[RPBE//rev-vdW-DF2] dissociation step *Co(CO)2(NO) → *Co(CO)(NO) + *CO on the (0001) facet of Co (remark: this method puts whole depositions too far uphill; a ligand is bound by another atom than usual): reaction energy relative to isolated adsorbed species, without coadsorbate interactions = -0.21 eV
[r2SCAN+rVV10] clean Si(001)-(2×1) terraces separated by rebonded SB steps, reaction SnH4(g) → SnH3* + H* (dissociative adsorption) at the two atoms of the upper terrace's last dimer (bare Si and bare Si), 4.73 nm² slab cell (remark: not checked against measurements; the steps were kept buckled, though a level form with spins is lower in some methods): reaction energy ΔE, separated reactants → product = -2.46 eV